Computed values

crystal	symmetry	system	functional	remark	result
tetragonal FrNa2SbS4	I-42m	Si-on-Sb substitution (Si_Sb), 1 in 4	r2SCAN+rVV10	-	net spin magnetic moment per cell 1 Bohr magnetons; largest atomic spin magnetic moment 0.152 Bohr magnetons
alpha-copper(II) orthovanadate	-	Ag-on-Cu substitution (Ag_Cu) (5-fold site), 1 in 6	r2SCAN meta-GGA	-	net spin magnetic moment per cell 4 Bohr magnetons; largest atomic spin magnetic moment 0.681 Bohr magnetons
AgAlTe2	I-42d	Bi substituting for Te, 1 in 16	SCAN+rVV10	doubtful: the run may have ended in a false, metastable or unconverged electronic or spin state	net spin magnetic moment per cell 0.005 Bohr magnetons; largest atomic spin magnetic moment 0.001 Bohr magnetons
monoclinic Sc6IrCo5	C2/m	Pt-on-Co substitution (Pt_Co) (site 1 of 3), 1 in 15	DFT-LDA	doubtful: the smearing may have much effect on the result	net spin magnetic moment per cell 0.018 Bohr magnetons; largest atomic spin magnetic moment 0.004 Bohr magnetons
trigonal HfTiBr6	P-31m	Se-on-Br substitution (Se_Br), 16.7% Se	HSEsol	-	net spin magnetic moment per cell 1 Bohr magnetons; largest atomic spin magnetic moment 0.773 Bohr magnetons
Cd2STe	Pm	Ag substituting for Cd (site 4 of 6), 1 in 12	HSE06 hybrid DFT	doubtful	net spin magnetic moment per cell 0.000 Bohr magnetons; largest atomic spin magnetic moment 0.000 Bohr magnetons
orthorhombic Zn2InPN4	Pmn21	Zr-on-In substitution (Zr_In), 1 in 4	r2SCAN+D3(BJ)-ATM	doubtful: the moment doesn't fit the electron count, so bands are partly filled on this k-mesh	net spin magnetic moment per cell 0.689 Bohr magnetons; largest atomic spin magnetic moment 0.287 Bohr magnetons
K2Ag2TiSe4	C222	neutral Se-on-Ag antisite (site 2 of 2), 36-atom cell	SOGGA	-	net spin magnetic moment per cell 0.997 Bohr magnetons; largest atomic spin magnetic moment 0.165 Bohr magnetons
SnAt2	-	In-on-Sn substitution (In_Sn) in a sheet, 1 in 12	SOGGA	-	net spin magnetic moment per cell 1 Bohr magnetons; largest atomic spin magnetic moment 0.265 Bohr magnetons
ordered inverse spinel zinc orthotitanate	-	P-on-Zn substitution (P_Zn) (4-fold site), 1 in 8	r2SCAN meta-GGA	-	net spin magnetic moment per cell 1 Bohr magnetons; largest atomic spin magnetic moment 0.354 Bohr magnetons
Y6UO12	R-3	neutral Y vacancy, 38-atom cell	r2SCAN meta-GGA	-	net spin magnetic moment per cell 3 Bohr magnetons; largest atomic spin magnetic moment 0.716 Bohr magnetons
rhombohedral Ga3As2Sb	R3	neutral Ga-site vacancy (V_Ga) (site 1 of 4), 24-atom cell	r2SCAN meta-GGA	doubtful	net spin magnetic moment per cell 0.260 Bohr magnetons; largest atomic spin magnetic moment 0.052 Bohr magnetons
trigonal SrBi2O6	P-31m	Ru-on-Bi substitution (Ru_Bi), 12.5% Ru	r2SCAN meta-GGA	-	net spin magnetic moment per cell 3 Bohr magnetons; largest atomic spin magnetic moment 1.673 Bohr magnetons
monoclinic In6N2P3As	Cm	Si-on-As substitution (Si_As), 1 in 4	r2SCAN+D4	doubtful	net spin magnetic moment per cell 0.250 Bohr magnetons; largest atomic spin magnetic moment 0.054 Bohr magnetons
rhombohedral LiH3N3C3O3Cl	R3m	Se-on-Cl substitution (Se_Cl), 1 in 4	TASK	-	net spin magnetic moment per cell 0.999 Bohr magnetons; largest atomic spin magnetic moment 0.554 Bohr magnetons
monoclinic nickel diselenite (NiSe2O5)	C2/c	Fe-on-Ni substitution (Fe_Ni), 1 in 4	r2SCAN+rVV10	-	net spin magnetic moment per cell 2 Bohr magnetons; largest atomic spin magnetic moment 3.555 Bohr magnetons
Ba2CuSi2O7	C2/c	neutral Ar interstitial, 24-atom cell	DFT (PBEsol)	doubtful: two programs disagree under PBEsol	net spin magnetic moment per cell 2 Bohr magnetons; largest atomic spin magnetic moment 0.591 Bohr magnetons
monoclinic InGa4Al3N8	Pm	neutral Ga-site vacancy (V_Ga) (site 4 of 4), 64-atom cell	vdW-DF2	-	net spin magnetic moment per cell 3 Bohr magnetons; largest atomic spin magnetic moment 0.657 Bohr magnetons
post-perovskite magnesium metagermanate	Cmcm	Ti-on-Mg substitution (Ti_Mg), 1 in 6	r2SCAN+D3(BJ)-ATM	doubtful: the moment doesn't fit the electron count, so bands are partly filled on this k-mesh	net spin magnetic moment per cell 1.737 Bohr magnetons; largest atomic spin magnetic moment 1.244 Bohr magnetons
chalcopyrite copper gallium sulfide	I-42d	Au-on-Ga substitution (Au_Ga), 12.5% Au	DFT (PBEsol)	doubtful	net spin magnetic moment per cell 0.478 Bohr magnetons; largest atomic spin magnetic moment 0.038 Bohr magnetons
monoclinic TiTaO4	P21/c	neutral Ta-on-Ti antisite defect (Ta_Ti), 36-atom cell	HISS	-	net spin magnetic moment per cell 6.996 Bohr magnetons
tetragonal LiMnAs	P4/nmm	neutral As-site vacancy (V_As), 24-atom cell	LAK	doubtful: a missing or small moment may come from starting with too little spin, or none	net spin magnetic moment per cell 0.001 Bohr magnetons
hexagonal Mn6Ga5	P63/mmc	neutral Ga-site vacancy (V_Ga) (next to 2 Ga and 6 Mn), 44-atom cell	DFT (PBEsol)	doubtful	net spin magnetic moment per cell 46.69 Bohr magnetons
tetragonal RbNaO	P4/nmm	neutral Rb-site vacancy (V_Rb), 24-atom cell	DFT (PBEsol)	-	net spin magnetic moment per cell 1 Bohr magnetons; largest atomic spin magnetic moment 0.091 Bohr magnetons